rVV10 predicts that Sn at the Bi position (7-fold site) in Bi2OSF2 (space group Pmc21, no. 26) (1-in-8 replacement) has a net μ_spin per cell of 1 μB and a highest spin moment of any atom of 0.153 μB.
r2SCAN predicts that vanadium at the Ti position in tetragonal perovskite PbTiO3 (dopant: V, 12.5%) (remark: doubtful: differences from other cells or methods may come from unequal k-meshes, smearings or other settings) has a highest spin moment of any atom of 0.751 μB.
r2SCAN+D3(BJ) predicts that β-SO3 (space group P21/c) has a calculated maximum bandgap in the neighbourhood of the Fermi energy of 6.191 eV and a calculated energy gap between occupied and unoccupied states of 6.191 eV.
PBEsol predicts that neutral antisite Mg on the Si sublattice (9-fold site) in magnesium scandium platinum silicide (MgScPt4Si2) (space group Amm2, no. 38) (24-atom supercell) has a near-Fermi-level density of states (DOS, window half-width ≈ 0.4 eV) of 0.329 states/eV per atom.
optB86b-vdW+U+SOC gives a (11-20) slab of rubidium chromium selenide (RbCrSe2) (space group P-3m1, no. 164) (film 3.8 angstroms in thickness) a highest spin moment of any atom of 3.303 μB and a maximum on-site orbital magnetic moment (absolute value) of 0.014 μB.
r2SCAN predicts that MgHgZn6SeSTe6 (space group Cm, no. 8) has a me* of 0.16 m_0.
PBEsol gives a neutral vacant Ta site (site 2 of 2) in Ta-Mo compound Ta3Mo5 (space group P4/mmm, no. 123) (Ta-rich case, periodic cell with 32 atoms) a ΔEf of 4.94 eV.
r2SCAN+D3(BJ) gives an ultrathin sheet of Pt3TaTeSe7 (space group Pm, no. 6) (2 monolayers) a cleavage energy Ecl of 0.43 J/m^2.
r2SCAN gives the (010) surface of TaWMo2 (space group Imm2) (6.7 Å film) a surface formation energy of 3.27 J/m^2.
HSE06+D3(BJ) predicts that As at the S position (next to 2 Sn and 1 Ta) in TaSn3S4Se4 (space group P2/m, no. 10) (1-in-8 replacement) has a near-Fermi-level density of states (DOS, window half-width ≈ 0.4 eV) of 0.099 states/eV per atom.
PBEsol predicts that an orthorhombic WP(010) slab (film 9.7 angstroms in thickness) has a surface formation energy of 2.31 J/m^2.
r2SCAN gives the (010) surface of Sc5Sb4Se (space group Immm) (8.6 Å film) an average nearest-neighbor distance of 2.832 angstrom, a z_max − z_min of the slab's atomic positions of 6.176 angstrom and a minimum nearest-neighbour distance of 2.677 angstrom.
EAM (force field) predicts that Ni3CuAl3 (space group R3m) (remark: doubtful: it relaxed to a cell whose proportions differ from the given one's by over 8%; without LO-TO splitting) has a highest optical phonon frequency at Γ of 298 cm-1.
r2SCAN gives a (100) slab of Ir-Rh compound IrRh3 (space group I4/mmm, no. 139) (film 5.7 angstroms in thickness) an average nearest-neighbor distance of 2.620 angstrom, a z_max − z_min of the slab's atomic positions of 3.676 angstrom and a minimum nearest-neighbour distance of 2.614 angstrom.
PBEsol gives a (110) film of Y2PtIn (about 10 Å thick (on the ordered crystal's own axes), with Al for the outermost In) an E_vac − EF of 3.37 eV.
PBEsol gives Fe substituting for Si in chalcopyrite CdSiAs2 (space group I-42d) (25% Fe) (remark: doubtful: the moment doesn't fit the electron count, so bands are partly filled on this k-mesh) a calculated energy gap between occupied and unoccupied states of 0.000 eV.